Relaxed structures from a DFT study of these cases:
- Si on Ga's site with added H near the interface of Si3N4 on the polar faces of Al0.25Ga0.75N
- Si on Ga's site near the interface of Si3N4 on the polar faces of Al0.25Ga0.75N

They can include metastable forms and reference structures, such as a clean host or a free molecule. Learned potentials proposed many of the starting structures, and made any amorphous part.

A periodic cell (Al20Ga54H21N146Si51, net moment 1 μB), relaxed in r2SCAN:
292
Lattice="11.4786 0 0 -0.4415 11.4701 0 -0.3003 -0.2072 23.7841" pbc="T T T"
H 7.276 10.302 0.014
N 10.198 1.202 0.47
N 0.042 6.63 0.538
N 9.174 4.407 0.679
N 6.993 1.978 0.782
N 3.833 2.715 0.833
N 0.75 3.522 0.837
N 6.092 5.025 0.767
N 2.131 8.894 0.828
N 10.566 9.678 0.808
N 4.305 11.079 0.773
N 1.64 0.416 0.942
N 3.105 5.802 0.947
N 8.303 7.367 0.915
N 5.248 8.04 0.906
N 7.47 10.418 0.998
Ga 8.746 2.495 1.235
Al 0.407 1.678 1.346
Ga 10.141 7.852 1.316
Al 9.251 10.967 1.295
Ga 6.539 0.273 1.414
Ga 3.365 0.893 1.429
Ga 5.69 3.186 1.391
Ga 10.951 4.871 1.394
Ga 7.836 5.568 1.442
Al 4.768 6.266 1.445
Ga 1.793 7.046 1.363
Al 0.846 10.184 1.396
Ga 2.58 4.094 1.452
Ga 6.99 8.63 1.538
Ga 3.906 9.329 1.485
N 8.798 2.505 3.248
N 9.234 10.931 3.216
N 0.364 1.747 3.266
N 10.97 4.838 3.307
N 10.108 7.831 3.278
N 0.871 10.068 3.308
N 6.537 0.196 3.365
N 3.5 0.946 3.378
N 5.669 3.313 3.352
N 2.583 4.048 3.4
N 7.831 5.538 3.366
N 4.833 6.322 3.368
N 1.742 7.105 3.365
N 6.956 8.607 3.449
N 3.905 9.313 3.413
Ga 1.693 0.438 3.903
Ga 10.104 1.231 3.934
Ga 7.004 2.005 3.924
Ga 9.208 4.275 3.944
Al 3.05 5.82 3.915
Ga 10.553 9.64 3.893
Ga 3.911 2.745 3.983
Ga 0.812 3.511 3.958
Al 6.094 5.047 3.97
Ga -0.025 6.6 3.978
Ga 8.339 7.332 3.968
Al 5.223 8.071 4.008
Al 2.147 8.848 3.982
Ga 7.467 10.428 3.961
Ga 4.355 11.136 4.027
N 3.01 5.832 5.841
N 10.548 9.633 5.841
N 1.706 0.445 5.884
N 10.11 1.203 5.894
N 7 1.943 5.895
N 3.906 2.735 5.926
N 0.784 3.533 5.912
N 9.263 4.281 5.894
N 6.118 5.029 5.856
N -0.022 6.547 5.935
N 8.348 7.346 5.91
N 5.202 8.121 5.889
N 2.173 8.843 5.889
N 7.448 10.444 5.922
N 4.389 11.117 5.981
Al 6.569 0.2 6.532
Ga 0.397 1.728 6.548
Ga 8.773 2.479 6.51
Ga 5.682 3.243 6.533
Ga 2.581 4.038 6.517
Al 10.99 4.787 6.514
Ga 7.887 5.537 6.492
Ga 4.786 6.307 6.513
Al 1.735 7.081 6.481
Ga 10.127 7.864 6.495
Ga 6.987 8.633 6.498
Al 3.904 9.357 6.519
Ga 0.833 10.129 6.504
Ga 9.24 10.888 6.527
Ga 3.469 0.947 6.557
N 6.585 0.189 8.434
N 8.784 2.454 8.448
N 10.996 4.79 8.407
N 7.857 5.541 8.427
N 1.741 7.081 8.368
N 6.96 8.618 8.44
N 3.914 9.321 8.409
N 3.426 0.961 8.52
N 0.433 1.688 8.511
N 5.648 3.263 8.49
N 2.625 3.989 8.474
N 4.845 6.304 8.469
N 10.156 8.005 8.458
N 0.732 10.137 8.505
N 9.354 10.784 8.514
Ga 9.216 4.276 9.04
Ga -0.013 6.59 9.025
Ga 8.323 7.356 9.007
Al 5.23 8.081 9.03
Ga 10.124 1.201 9.131
Ga 7.002 1.977 9.109
Al 3.907 2.733 9.101
Ga 0.854 3.507 9.132
Al 6.124 5.019 9.051
Ga 3.04 5.795 9.088
Ga 2.156 8.831 9.118
Si 10.601 9.628 9.098
Ga 7.472 10.381 9.118
Ga 4.341 11.118 9.079
Al 1.708 0.433 9.159
N 10.668 9.591 10.843
N 6.137 4.992 10.939
N 0.004 6.593 10.934
N 8.35 7.362 10.902
N 5.228 8.083 10.909
N 10.084 1.288 11.043
N 3.906 2.745 10.995
N 9.2 4.287 10.959
N 2.982 5.827 11.029
N 4.29 11.042 11.014
N 1.687 0.428 11.068
N 7.048 1.974 11.07
N 0.833 3.476 11.117
N 2.203 8.79 11.069
N 7.475 10.415 11.056
Ga 10.977 4.833 11.533
Ga 10.117 7.868 11.542
Ga 6.504 0.159 11.627
Al 8.798 2.548 11.613
Ga 5.672 3.22 11.631
Ga 7.869 5.607 11.582
Ga 4.798 6.27 11.553
Ga 7.006 8.607 11.561
Al 3.945 9.262 11.607
Ga 3.477 0.948 11.707
Al 0.357 1.687 11.659
Al 1.684 7.052 11.671
Ga 2.61 4.041 11.779
Ga 0.922 10.093 11.82
Ga 9.267 10.956 11.827
H 0.282 1.586 13.238
H 3.66 1.121 13.286
N 8.911 2.959 13.419
N 10.789 5.208 13.45
N 10.001 7.84 13.443
N 6.971 8.289 13.439
N 6.066 0.065 13.451
N 8.079 5.796 13.492
N 4.996 6.125 13.451
N 1.396 7.154 13.535
N 4.052 8.71 13.552
N 5.543 3.171 13.707
N 2.935 4.287 13.653
N 1.539 9.833 13.799
H 6.516 3.406 13.936
H -0.025 4.547 13.887
Si 9.137 4.583 13.941
H 4.256 9.645 13.946
N 8.932 0.103 13.964
Si 8.4 7.448 13.985
Si 5.484 7.632 14.039
Si -0.217 6.856 14.096
Si 4.537 4.673 14.206
H 0.421 2.671 14.295
Si 2.37 8.359 14.307
H 9.255 11.036 14.409
Si 5.547 1.388 14.472
Si 8.775 1.767 14.645
Si 6.902 11.262 14.558
N 0.534 3.406 15.011
Si 2.157 3.909 15.117
Si 0.858 10.619 15.091
N 7.165 1.472 15.217
N 1.489 0.821 15.379
N 10.642 10.663 15.546
N 9.197 4.356 15.611
N 3.354 2.742 15.705
N 8.463 7.899 15.694
N 4.606 0.463 15.786
N 10.063 1.875 15.827
N 5.68 7.667 15.753
N 6.531 10.195 15.805
N 4.691 4.842 15.941
N -0.394 6.818 15.854
Si 10.606 3.485 16.041
N 2.796 8.06 15.997
Si -0.136 0.824 16.145
Si 2.985 1.184 16.151
H 9.037 5.151 16.215
N 1.937 5.271 16.239
Si 7.022 8.613 16.287
Si 9.795 7.611 16.74
Si 4.357 7.94 16.745
N 1.271 10.036 16.738
Si 4.519 3.352 16.842
Si 5.224 10.873 16.794
H 6.389 2.071 16.92
Si 3.428 5.406 17.048
Si 0.489 5.776 16.997
Si -0.375 10.214 17.155
Si 2.488 9.174 17.446
N 4.221 9.576 17.405
N 11.068 4.239 17.477
N 5.671 2.374 17.591
H 6.797 6.057 17.69
N 2.558 1.372 17.798
N 10.293 8.931 17.799
N -0.155 0.326 17.874
N 9.384 6.456 17.932
N 4.04 6.711 17.948
N 6.836 0.13 18.039
N 7.078 8.777 18.005
N 3.471 4.018 18.054
H 1.976 0.648 18.193
N 0.595 6.764 18.438
H 8.757 2.153 18.481
Si 7.918 6.006 18.642
Si 7.359 10.371 18.734
Si 2.648 2.75 18.797
Si 10.056 3.902 18.913
Si 5.908 1.289 19.01
N 9.634 2.221 18.994
N 8.345 4.443 19.193
Si 10.555 6.529 19.216
N 2.088 8.861 19.189
Si 10.349 0.696 19.282
N 8.964 10.683 19.368
Si 10.099 9.309 19.499
Si 6.49 8.134 19.567
Si 4.26 6.29 19.67
N 4.965 -0.047 19.813
N 1.273 3.041 19.827
Si 1.592 7.281 19.792
N 10.916 5 19.938
N 3.783 2.324 19.994
N 5.412 4.917 20.02
N 2.551 5.872 20.13
N 7.488 6.872 20.1
N 4.882 7.933 20.122
N 6.385 2.491 20.233
N 9.89 7.781 20.171
N 6.627 9.762 20.172
Si 7.099 4.058 20.29
N 2.128 0.328 20.37
Si 1.704 10.073 20.436
Si 1.111 4.668 20.469
N -0.041 9.897 20.463
Si 3.76 0.758 20.65
Si 4.881 3.385 20.611
Si 4.77 9.746 20.653
Si 1.115 1.607 20.91
N 10.976 0.944 21.003
H -0.4 10.711 20.978
Si 8.684 7.383 21.32
N 0.696 7.38 21.419
H 0.153 8.244 21.378
N 3.127 9.882 21.531
Si 7.251 10.102 21.768
N 8.357 0.291 22.017
N 7.343 4.33 22.033
N 0.767 4.838 22.185
N 9.537 6.04 22.221
N 8.197 8.755 22.178
N 4.063 0.948 22.331
N 4.502 3.657 22.272
N 5.522 10.154 22.26
H 7.554 0.836 22.352
Si 9.8 1.264 22.368
N 1.661 2.304 22.398
N 10.103 3.044 22.379
H 5.469 6.15 22.401
Si -0.171 6.25 22.496
Si 8.952 4.413 22.685
Si 5.761 4.757 22.795
Si 4.041 10.832 22.804
Si 3.417 2.42 22.894
Si 0.365 3.358 22.896
H 1.909 8.664 23.59
H 10.213 9.447 23.568
H 7.941 7.317 23.687
H 4.98 7.89 23.669

A periodic cell (Al20Ga54H21N146Si51, charge +1), relaxed in r2SCAN:
292
Lattice="11.4786 0 0 -0.4415 11.4701 0 -0.3003 -0.2072 23.7841" pbc="T T T"
H 7.264 10.312 0.022
N 10.196 1.205 0.477
N 0.042 6.634 0.54
N 9.174 4.411 0.683
N 6.991 1.983 0.794
N 3.832 2.718 0.836
N 0.749 3.525 0.84
N 6.089 5.03 0.77
N 2.125 8.9 0.841
N 10.561 9.683 0.82
N 4.304 11.082 0.778
N 8.301 7.373 0.92
N 5.244 8.046 0.916
N 1.635 0.421 0.956
N 3.099 5.808 0.961
N 7.465 10.423 1.006
Ga 8.745 2.499 1.236
Ga 10.138 7.857 1.32
Al 9.246 10.973 1.302
Ga 6.535 0.278 1.421
Ga 3.361 0.897 1.434
Al 0.401 1.683 1.353
Ga 5.687 3.192 1.394
Ga 10.951 4.877 1.397
Ga 7.834 5.573 1.444
Al 4.765 6.271 1.449
Ga 1.787 7.052 1.371
Al 0.839 10.19 1.406
Ga 2.577 4.096 1.454
Ga 6.987 8.634 1.546
Ga 3.9 9.334 1.493
N 9.225 10.939 3.229
N 0.355 1.756 3.278
N 8.791 2.514 3.256
N 10.964 4.849 3.315
N 10.1 7.842 3.289
N 0.859 10.077 3.323
N 6.528 0.204 3.376
N 3.489 0.954 3.388
N 5.66 3.322 3.359
N 2.574 4.055 3.406
N 7.826 5.549 3.373
N 4.825 6.33 3.375
N 1.731 7.115 3.379
N 3.893 9.321 3.425
N 6.949 8.614 3.461
Ga 1.682 0.445 3.91
Ga 10.095 1.24 3.939
Ga 6.996 2.015 3.923
Ga 9.201 4.285 3.946
Al 3.041 5.829 3.914
Ga 10.543 9.649 3.904
Ga 3.902 2.754 3.984
Ga 0.803 3.521 3.961
Al 6.087 5.056 3.971
Ga -0.037 6.612 3.988
Ga 8.334 7.342 3.975
Al 5.213 8.079 4.011
Al 2.133 8.858 3.992
Ga 7.457 10.437 3.965
Ga 4.344 11.144 4.03
N 2.995 5.844 5.847
N 1.688 0.451 5.904
N 10.097 1.216 5.908
N 6.988 1.956 5.901
N 3.892 2.746 5.932
N 0.771 3.547 5.922
N 9.252 4.295 5.903
N 6.107 5.042 5.861
N 8.343 7.362 5.929
N 5.186 8.131 5.896
N 2.152 8.859 5.908
N 10.531 9.649 5.862
N 7.433 10.455 5.934
N -0.041 6.568 5.956
N 4.372 11.128 5.988
Al 6.551 0.213 6.527
Ga 8.759 2.494 6.507
Ga 5.668 3.255 6.528
Ga 2.569 4.05 6.517
Al 10.978 4.804 6.518
Ga 7.874 5.552 6.491
Ga 4.771 6.316 6.511
Al 1.721 7.093 6.485
Ga 10.116 7.888 6.523
Ga 6.97 8.641 6.495
Al 3.887 9.369 6.519
Ga 0.81 10.141 6.527
Ga 9.223 10.904 6.53
Ga 3.454 0.959 6.557
Ga 0.385 1.744 6.551
N 6.559 0.203 8.435
N 10.985 4.813 8.416
N 7.842 5.561 8.43
N 1.726 7.094 8.376
N 6.937 8.624 8.442
N 3.892 9.331 8.412
N 3.403 0.974 8.526
N 0.417 1.706 8.525
N 8.769 2.475 8.454
N 5.632 3.274 8.49
N 2.61 4.001 8.481
N 4.828 6.311 8.472
N 10.141 8.052 8.521
N 9.319 10.813 8.54
N 0.689 10.15 8.568
Ga 9.202 4.302 9.028
Al 6.109 5.029 9.048
Ga -0.026 6.612 9.03
Ga 8.303 7.37 9.014
Al 5.207 8.086 9.024
Ga 10.107 1.229 9.114
Ga 6.983 1.993 9.095
Al 3.893 2.744 9.101
Ga 0.842 3.526 9.135
Ga 3.026 5.805 9.088
Ga 2.138 8.84 9.118
Ga 7.431 10.387 9.087
Ga 4.312 11.128 9.068
Al 1.692 0.452 9.173
Si 10.55 9.684 9.163
N 9.195 4.308 10.946
N 6.127 4.994 10.94
N -0.015 6.633 10.941
N 8.336 7.372 10.911
N 5.206 8.083 10.907
N 10.068 1.287 11.049
N 3.899 2.753 10.998
N 2.965 5.835 11.032
N 10.545 9.725 10.989
N 7.421 10.404 11.036
N 4.26 11.044 11.003
N 1.672 0.441 11.086
N 7.04 1.976 11.062
N 0.817 3.489 11.131
N 2.18 8.797 11.07
Ga 10.966 4.858 11.531
Ga 6.456 0.169 11.593
Al 8.783 2.579 11.58
Ga 5.665 3.223 11.634
Ga 7.857 5.612 11.582
Ga 4.783 6.266 11.557
Ga 10.093 7.88 11.565
Ga 6.974 8.587 11.559
Al 3.932 9.264 11.609
Ga 3.469 0.962 11.715
Al 0.35 1.705 11.662
Al 1.673 7.058 11.678
Ga 9.109 11.027 11.726
Ga 2.607 4.051 11.787
Ga 0.963 10.11 11.844
H 0.222 1.493 13.233
H 3.658 1.099 13.285
N 6.095 0.017 13.421
N 8.949 2.953 13.379
N 10.792 5.216 13.448
N 5.012 6.113 13.45
N 6.976 8.292 13.44
N 8.086 5.787 13.489
N 1.395 7.153 13.538
N 9.998 7.854 13.458
N 4.054 8.7 13.548
N 5.579 3.141 13.726
N 2.956 4.281 13.652
N 9.033 -0.012 13.777
N 1.55 9.83 13.789
H 6.553 3.396 13.936
H -0.015 4.556 13.878
Si 9.15 4.575 13.935
H 4.259 9.632 13.947
Si 8.399 7.436 13.994
Si 5.488 7.623 14.042
Si -0.216 6.86 14.105
Si 4.557 4.66 14.214
H 0.445 2.659 14.291
Si 2.38 8.346 14.31
H 9.332 10.969 14.34
Si 5.627 1.35 14.463
Si 6.966 11.18 14.476
Si 8.853 1.725 14.557
N 0.55 3.403 14.991
N 7.281 1.383 15.139
Si 2.174 3.906 15.118
Si 0.89 10.611 15.096
N 1.529 0.811 15.367
N 10.667 10.657 15.523
N 9.201 4.325 15.6
N 3.372 2.747 15.703
N 5.69 7.662 15.75
N 8.47 7.872 15.699
N 4.667 0.475 15.766
N 10.104 1.842 15.758
N 6.593 10.182 15.783
N 4.71 4.844 15.942
N -0.387 6.806 15.854
Si 10.618 3.465 16.024
N 2.808 8.055 15.994
Si -0.095 0.814 16.135
Si 3.026 1.186 16.139
H 9.038 5.115 16.211
N 1.95 5.264 16.238
Si 7.038 8.595 16.294
Si 9.804 7.594 16.745
Si 4.37 7.936 16.743
N 1.282 10.022 16.732
Si 4.54 3.353 16.839
Si 5.273 10.871 16.778
H 6.437 2.085 16.936
Si 0.499 5.762 16.997
Si 3.441 5.402 17.051
Si -0.368 10.203 17.144
Si 2.507 9.173 17.447
N 4.243 9.583 17.377
N 11.076 4.219 17.462
N 5.699 2.377 17.582
H 6.81 6.05 17.69
N 2.596 1.357 17.786
N 10.297 8.923 17.788
N -0.142 0.32 17.856
N 9.397 6.44 17.933
N 4.051 6.711 17.947
N 6.853 0.127 18.03
N 7.085 8.773 18.005
N 3.49 4.012 18.051
H 2.041 0.619 18.193
N 0.605 6.757 18.433
H 8.741 2.147 18.514
Si 7.927 5.996 18.646
Si 7.373 10.366 18.735
Si 2.67 2.738 18.792
Si 10.064 3.893 18.905
Si 5.915 1.284 19.012
N 9.648 2.212 18.971
N 8.357 4.434 19.196
Si 10.567 6.518 19.219
N 2.105 8.858 19.183
Si 10.363 0.69 19.272
N 8.979 10.678 19.357
Si 10.11 9.302 19.494
Si 6.502 8.13 19.571
Si 4.272 6.285 19.673
N 4.98 -0.058 19.811
N 1.297 3.032 19.822
Si 1.604 7.275 19.788
N 10.931 4.986 19.929
N 3.812 2.309 19.978
N 5.423 4.911 20.019
N 2.562 5.867 20.124
N 7.499 6.867 20.1
N 4.893 7.93 20.122
N 6.401 2.484 20.233
N 9.899 7.776 20.167
N 6.641 9.759 20.173
Si 7.111 4.053 20.294
N 2.141 0.325 20.363
N -0.028 9.894 20.45
Si 1.717 10.07 20.433
Si 1.126 4.66 20.467
Si 4.894 3.378 20.612
Si 3.774 0.748 20.651
Si 4.782 9.741 20.657
Si 1.126 1.602 20.908
N 10.986 0.942 20.995
H -0.389 10.706 20.967
Si 8.695 7.379 21.321
N 0.705 7.375 21.413
H 0.163 8.239 21.372
N 3.137 9.881 21.529
Si 7.262 10.098 21.773
N 8.367 0.287 22.014
N 7.347 4.329 22.036
N 0.776 4.834 22.184
N 9.548 6.035 22.218
N 8.209 8.751 22.18
H 7.56 0.836 22.335
N 4.071 0.946 22.332
N 4.507 3.653 22.27
N 5.531 10.15 22.264
Si 9.806 1.262 22.366
N 1.665 2.299 22.398
N 10.107 3.042 22.38
H 5.468 6.149 22.4
Si -0.161 6.247 22.496
Si 8.957 4.411 22.688
Si 5.763 4.758 22.796
Si 4.049 10.831 22.808
Si 3.422 2.417 22.896
Si 0.369 3.355 22.897
H 1.901 8.672 23.603
H 10.208 9.452 23.579
H 7.939 7.325 23.693
H 4.976 7.899 23.679

A periodic cell (Al20Ga54H21N146Si51, charge +1), relaxed in HSE06:
292
Lattice="11.4786 0 0 -0.4415 11.4701 0 -0.3003 -0.2072 23.7841" pbc="T T T"
H 7.29 10.307 0.026
N 10.197 1.203 0.477
N 0.039 6.632 0.535
N 9.174 4.41 0.682
N 6.992 1.98 0.816
N 3.832 2.715 0.834
N 0.75 3.524 0.839
N 6.089 5.027 0.768
N 10.562 9.682 0.833
N 4.305 11.076 0.772
N 8.303 7.373 0.925
N 5.244 8.043 0.926
N 2.123 8.9 0.852
N 1.636 0.418 0.973
N 3.097 5.807 0.985
N 7.469 10.418 1.012
Ga 8.747 2.498 1.24
Ga 10.139 7.855 1.327
Al 9.249 10.972 1.314
Ga 6.537 0.272 1.422
Ga 3.365 0.894 1.434
Al 0.402 1.681 1.357
Ga 5.686 3.193 1.396
Ga 10.952 4.874 1.393
Ga 7.833 5.573 1.443
Ga 1.783 7.052 1.376
Al 0.838 10.19 1.423
Ga 2.577 4.091 1.458
Al 4.765 6.268 1.457
Ga 3.9 9.331 1.498
Ga 6.988 8.63 1.553
N 9.225 10.937 3.239
N 0.355 1.755 3.283
N 8.794 2.512 3.26
N 10.963 4.848 3.313
N 10.099 7.838 3.296
N 0.859 10.074 3.336
N 6.528 0.2 3.379
N 3.493 0.952 3.39
N 5.66 3.32 3.361
N 2.574 4.05 3.41
N 7.827 5.547 3.374
N 4.828 6.328 3.382
N 1.728 7.113 3.383
N 3.894 9.32 3.429
N 6.95 8.612 3.467
Ga 1.686 0.445 3.91
Ga 10.096 1.239 3.943
Ga 6.997 2.011 3.921
Ga 9.202 4.283 3.948
Al 3.04 5.826 3.91
Ga 10.542 9.644 3.91
Ga 3.903 2.752 3.987
Ga 0.801 3.522 3.962
Al 6.088 5.053 3.975
Ga -0.038 6.608 3.993
Ga 8.333 7.338 3.981
Al 5.213 8.076 4.016
Al 2.136 8.854 3.998
Ga 7.455 10.434 3.971
Ga 4.345 11.141 4.035
N 2.996 5.84 5.847
N 1.689 0.449 5.906
N 10.097 1.212 5.911
N 6.988 1.953 5.902
N 3.892 2.743 5.935
N 0.771 3.544 5.924
N 9.251 4.292 5.905
N 6.108 5.039 5.864
N 8.343 7.36 5.934
N 5.187 8.127 5.9
N 2.152 8.856 5.913
N 10.531 9.645 5.868
N 7.434 10.452 5.939
N -0.042 6.565 5.96
N 4.372 11.125 5.992
Al 6.551 0.21 6.529
Ga 8.759 2.491 6.508
Ga 5.668 3.251 6.529
Ga 2.568 4.047 6.517
Al 10.978 4.8 6.521
Ga 7.874 5.549 6.494
Ga 4.771 6.313 6.51
Al 1.722 7.088 6.486
Ga 10.115 7.886 6.528
Ga 6.969 8.639 6.498
Al 3.889 9.364 6.521
Ga 0.809 10.138 6.528
Ga 9.223 10.901 6.534
Ga 3.453 0.957 6.56
Ga 0.386 1.74 6.552
N 6.559 0.199 8.438
N 10.984 4.81 8.42
N 7.842 5.558 8.433
N 1.725 7.09 8.377
N 6.937 8.621 8.445
N 3.892 9.327 8.415
N 3.403 0.97 8.527
N 0.416 1.703 8.525
N 8.768 2.471 8.456
N 5.633 3.271 8.49
N 2.61 3.999 8.48
N 4.826 6.307 8.471
N 10.14 8.05 8.526
N 9.318 10.809 8.544
N 0.687 10.145 8.568
Ga 9.201 4.297 9.029
Al 6.108 5.026 9.05
Ga -0.026 6.609 9.03
Ga 8.3 7.367 9.017
Al 5.207 8.081 9.025
Ga 10.108 1.225 9.114
Ga 6.982 1.99 9.095
Al 3.892 2.743 9.101
Ga 0.844 3.522 9.133
Ga 3.026 5.801 9.089
Ga 2.137 8.835 9.115
Ga 7.43 10.383 9.091
Ga 4.313 11.124 9.067
Al 1.69 0.449 9.172
Si 10.549 9.68 9.165
N 9.195 4.304 10.947
N 6.126 4.989 10.942
N -0.017 6.628 10.942
N 8.334 7.368 10.913
N 5.206 8.076 10.909
N 10.068 1.283 11.048
N 3.898 2.751 10.998
N 2.964 5.832 11.033
N 10.543 9.721 10.991
N 7.421 10.399 11.041
N 4.262 11.038 11.002
N 1.671 0.434 11.082
N 7.038 1.972 11.061
N 0.818 3.487 11.126
N 2.177 8.793 11.068
Ga 10.966 4.853 11.531
Ga 6.456 0.165 11.596
Al 8.782 2.575 11.578
Ga 5.664 3.218 11.633
Ga 7.856 5.607 11.582
Ga 4.782 6.261 11.559
Ga 10.091 7.875 11.565
Ga 6.972 8.581 11.562
Al 3.929 9.256 11.604
Ga 3.469 0.957 11.708
Al 0.352 1.703 11.654
Al 1.671 7.056 11.678
Ga 9.108 11.026 11.724
Ga 2.606 4.048 11.786
Ga 0.963 10.107 11.84
H 0.234 1.488 13.226
H 3.654 1.094 13.283
N 6.097 0.028 13.426
N 8.95 2.949 13.376
N 10.795 5.209 13.448
N 6.972 8.278 13.442
N 8.088 5.778 13.487
N 5.013 6.1 13.451
N 1.387 7.155 13.538
N 9.992 7.843 13.457
N 4.05 8.688 13.545
N 5.573 3.133 13.732
N 2.951 4.281 13.655
N 9.031 -0.007 13.783
N 1.547 9.827 13.789
H 6.544 3.39 13.942
H -0.017 4.551 13.883
Si 9.155 4.57 13.929
H 4.259 9.618 13.941
Si 8.396 7.424 13.995
Si 5.484 7.611 14.041
Si -0.222 6.854 14.103
Si 4.55 4.651 14.219
H 0.453 2.653 14.304
Si 2.376 8.346 14.308
H 9.328 10.978 14.346
Si 5.63 1.355 14.469
Si 6.964 11.189 14.481
Si 8.856 1.727 14.559
N 0.554 3.401 14.998
N 7.283 1.385 15.144
Si 2.174 3.911 15.124
Si 0.893 10.61 15.097
N 1.533 0.809 15.372
N 10.672 10.66 15.521
N 9.203 4.316 15.592
N 3.37 2.751 15.704
N 5.687 7.66 15.748
N 8.465 7.866 15.699
N 4.668 0.485 15.766
N 10.111 1.842 15.754
N 6.59 10.184 15.782
N 4.699 4.843 15.946
N -0.395 6.799 15.852
Si 10.619 3.464 16.022
N 2.806 8.054 15.993
Si -0.09 0.813 16.134
Si 3.028 1.189 16.14
H 9.033 5.101 16.205
N 1.942 5.263 16.245
Si 7.034 8.595 16.288
Si 9.8 7.589 16.744
Si 4.369 7.937 16.741
N 1.279 10.02 16.73
Si 4.531 3.353 16.844
Si 5.272 10.873 16.776
H 6.421 2.073 16.936
Si 0.486 5.76 16.998
Si 3.433 5.403 17.054
Si -0.369 10.202 17.141
Si 2.505 9.169 17.44
N 4.238 9.585 17.366
N 11.066 4.223 17.461
N 5.686 2.37 17.581
H 6.808 6.056 17.696
N 2.593 1.365 17.784
N 10.294 8.921 17.781
N -0.144 0.317 17.852
N 9.398 6.437 17.935
N 4.046 6.713 17.946
N 6.839 0.129 18.03
N 7.079 8.776 18.001
N 3.49 4.015 18.058
H 2.047 0.623 18.193
N 0.599 6.757 18.429
H 8.742 2.152 18.534
Si 7.929 5.999 18.649
Si 7.365 10.369 18.729
Si 2.674 2.737 18.797
Si 10.063 3.899 18.904
Si 5.899 1.289 19.012
N 9.656 2.217 18.97
N 8.357 4.437 19.2
Si 10.566 6.521 19.221
N 2.106 8.855 19.176
Si 10.365 0.691 19.271
N 8.975 10.681 19.348
Si 10.105 9.305 19.483
Si 6.5 8.131 19.566
Si 4.27 6.287 19.669
N 4.98 -0.059 19.811
N 1.303 3.037 19.827
Si 1.599 7.273 19.779
N 10.934 4.988 19.928
N 3.819 2.299 19.976
N 5.42 4.914 20.029
N 2.559 5.87 20.12
N 7.496 6.867 20.099
N 4.892 7.934 20.115
N 6.398 2.492 20.226
N 9.893 7.781 20.164
N 6.64 9.759 20.168
Si 7.104 4.063 20.294
N 2.139 0.326 20.357
N -0.028 9.896 20.431
Si 1.717 10.07 20.419
Si 1.127 4.666 20.466
Si 4.894 3.374 20.613
Si 3.771 0.737 20.654
Si 4.783 9.745 20.65
Si 1.128 1.606 20.905
N 10.989 0.942 20.995
H -0.386 10.706 20.95
Si 8.69 7.379 21.317
H 0.144 8.225 21.342
N 0.692 7.368 21.394
N 3.139 9.893 21.516
Si 7.262 10.093 21.767
N 8.375 0.277 22.02
N 7.345 4.329 22.036
N 0.773 4.832 22.182
N 9.543 6.034 22.213
N 8.198 8.744 22.179
H 7.567 0.83 22.323
N 4.065 0.942 22.334
N 4.506 3.646 22.27
N 5.531 10.15 22.255
Si 9.811 1.258 22.371
N 1.665 2.298 22.398
N 10.106 3.037 22.386
H 5.459 6.144 22.4
Si -0.17 6.242 22.487
Si 8.956 4.409 22.688
Si 5.761 4.753 22.793
Si 4.051 10.829 22.802
Si 3.42 2.414 22.895
Si 0.367 3.352 22.895
H 1.891 8.681 23.616
H 10.214 9.458 23.594
H 7.946 7.331 23.699
H 4.978 7.888 23.691
